compound  system  method  remark  result
bare Cu(111) slab  reaction C3H7O* + H2O → iPrOH + OH* at a full inhibitor layer of isopropanol (bound by iPrOH → C3H7O* + ½ H2; 3.4 per nm²), 1.48 nm² supercell, gas pressure 10 Pa  transition-state theory on r2SCAN+rVV10  this method missed its lab check on layers' densities and losses  decadic logarithm of the rate constant for release of the gaseous product from the surface in s⁻¹ at 250 °C 9.7; log10 of the reaction probability per surface collision at 250 °C -3.4
clean NiSi(010) (Pnma setting, b the shortest axis)  tricarbonyl(trimethylenemethane)ruthenium adsorbed on a full inhibitor layer of butanethiol (bound by BuSH → C4H9S* + H*; 4.4 per nm²), less one molecule per cell,, 1.13 nm² supercell, gas pressure 10 Pa  transition-state theory on r2SCAN+rVV10  not checked against measurements; a better pose may have been missed; the reference layer relaxed to a lower form; the slab has a lower form; with estimated vibrations  log10 of the equilibrium fractional coverage by the intact molecule at 250 °C, ignoring reactions -11.4
amorphous Si3N4 with 4.3 NH2 and 4.3 NH per nm²  reaction Mo(CO)6 → Mo(CO)5* + CO at a full inhibitor layer of octylphosphonic acid (bound by OctPO3H2 + NH2* → PC8H18O3* + NH3; 4.3 per nm²), less one molecule per cell,, 1.16 nm² cell, gas at 10 Pa  transition-state theory on ωB97M-V//r2SCAN+rVV10  not checked against measurements; a structure isn't fully relaxed; from a constrained structure, not a true saddle; its edge-sharing tetrahedra may be unusually reactive; one patch of a glass that a learned potential made; the final products' energy is unknown; the reference layer relaxed to a lower form; the slab has a lower form; with estimated vibrations  log10(r_net / s⁻¹) per site at 150 °C, competing reactions neglected -66.2; log10(r_net / s⁻¹) per site at 250 °C, competing reactions neglected -53.6; log10(r_net / s⁻¹) per site at 350 °C, competing reactions neglected -45.0
hydroxyl-covered hexagonal La₂O₃(0001) (OH coverage 10.0 nm⁻²)  MoO2Cl2 adsorbed on a full inhibitor layer of aniline (bound by aniline + OH* → C6H6N* + H2O; 3.3 per nm²), less one molecule per cell,, 1.20 nm² supercell, gas pressure 10 Pa  transition-state theory on optB88-vdW//r2SCAN+rVV10  not checked against measurements; the slab has a lower form; the surface has many forms, and lower ones may exist; with estimated vibrations  log10 of the equilibrium fractional coverage by the intact molecule at 400 °C, ignoring reactions -2.9
hydroxylated α-cristobalite SiO₂(101) (4.9 single silanols/nm²)  reaction O-H* + MoCl5 → O-MoCl4* + HCl at a full inhibitor layer of (dimethylamino)trimethylsilane (bound by SiMe3(NMe2) + H* → SiC3H9* + C2H7N; 2.5 per nm²), less one molecule per cell,, lateral cell area: 1.63 nm²  optB88-vdW//r2SCAN+rVV10  not checked against measurements; an unconfirmed saddle  ΔETS (vs. separated reactants) -0.35 eV; activation barrier relative to the adsorbed state 0.63 eV; ΔETS, inhibited minus uninhibited surface, each at its best site 0.68 eV
amorphous HfO₂ surface with an OH density of 6.7 nm⁻²  tetrakis(dimethylamido)hafnium adsorbed on a full inhibitor layer of isopropanol (bound by iPrOH + OH* → C3H7O* + H2O; 5.0 per nm²), less one molecule per cell,, lateral cell area: 1.19 nm²  r2SCAN+rVV10  not checked against measurements; one patch of a glass that a learned potential made  molecular E_ads, negative for exothermic adsorption -0.73 eV
bare Ru(0001) slab  reaction [C4H6O2]H* + RuO4 → [C4H6O2]ORuO2(OH)* at a full inhibitor layer of butanoic acid (bound by nPrCOOH → C4H7O2* + ½ H2; 6.3 per nm²), 1.57 nm² supercell, gas pressure 10 Pa  transition-state theory on r2SCAN+rVV10  not checked against measurements; an unconfirmed saddle; with estimated vibrations  log10 of the reverse rate constant in s⁻¹ at 250 °C -8.5; log10 of the reaction probability per surface collision at 250 °C -10.6
W(110)-(2×1)-O (0.5 ML, threefold hollow sites)  tetrakis(dimethylamido)hafnium adsorbed on a full inhibitor layer of aniline (bound by aniline → C6H6N* + ½ H2; 3.5 per nm²), lateral cell area: 1.70 nm²  optB88-vdW//r2SCAN+rVV10  not checked against measurements  molecular E_ads, negative for exothermic adsorption -0.80 eV